Simulation summary

Within r²SCAN, ErRh3Si2 (space group P6/mmm) is found to have an average Er Bader charge of 1.77 e, an average Rh Bader charge of -0.99 e and an average Si Bader charge of 0.60 e.